Calculated properties

monoclinic AuPS2 in Pm by rev-vdW-DF2 -> bulk elastic modulus 28 GPa
Ga3AlP2N2 in Amm2 by PBEsol -> bulk elastic modulus 120 GPa
Al2TeSSe in Cc by PBEsol -> bulk elastic modulus 24 GPa
hexagonal Rh4CuAl5 in P-6m2 by MACE-MPA-0 (machine-learned potential) -> bulk elastic modulus 126 GPa
Mg2CdZnTe4 in P-4m2 by PET-OMAD-S (machine-learned potential) -> bulk elastic modulus 39 GPa
hexagonal FrMgI3 in P6_3/mmc by PBEsol -> bulk elastic modulus 12 GPa
orthorhombic Na4Ag2Br5Cl in Cmmm by PET-OMat-S+D3(BJ) (machine-learned potential) -> bulk elastic modulus 29 GPa
monoclinic In6Al2N5As3 in Cm by PET-OMat-S (machine-learned potential) -> bulk elastic modulus 89 GPa
SiCO4 in P1 by r2SCAN -> bulk elastic modulus 74 GPa
orthorhombic Mo2RuNi in Cmmm by PBEsol -> bulk elastic modulus 283 GPa
triclinic ZnSc2SSe3 in P1 by PET-OMat-S (machine-learned potential) -> bulk elastic modulus 24 GPa
GaP in Cmc21 by PBEsol -> bulk elastic modulus 85 GPa [experimental value: GaP (F-43m): bulk modulus = 88.3 GPa]
orthorhombic ScZnInO4 in Imma by PBEsol -> bulk elastic modulus 155 GPa
BaSr3Te4 in Cmmm by PET-MAD-S 1.6 (machine-learned potential) -> bulk elastic modulus 34 GPa
monoclinic Ca5MgSe6 in Cm by MACE-MPA-0 (machine-learned potential) -> bulk elastic modulus 31 GPa
monoclinic CsRbAs2F8 in C2 by r2SCAN -> bulk elastic modulus 17 GPa
hexagonal VWS2Te2 in P-6m2 by rVV10 -> bulk elastic modulus 44 GPa
rhombohedral Mo2W5 in R-3m by PBEsol -> bulk elastic modulus 312 GPa
K2SrPb2Se4 in C2/m by PBEsol -> bulk elastic modulus 19 GPa
orthorhombic CaZnVO4 in Imma by PBEsol -> bulk elastic modulus 96 GPa
orthorhombic AgAl3 in Cmcm by PBEsol -> bulk elastic modulus 92 GPa
monoclinic AgGaSTe in Cc by PBEsol -> bulk elastic modulus 58 GPa
orthorhombic Sr4Li3AgAs4 in Imm2 by PBEsol -> bulk elastic modulus 46 GPa
monoclinic ordered Al0.75In0.25P in Cm by r2SCAN -> bulk elastic modulus 85 GPa